Q: What does PET-OMAD-S (machine-learned potential) give for Sn2GeSi (C2/m, no. 12)?
A: The cell volume per atom is 27.6 Å³/atom.

Task: estimate the PBE result for Ge13Si3 (Cm).
Answer: computed ε(lowest unoccupied) − ε(highest occupied) 0.133 eV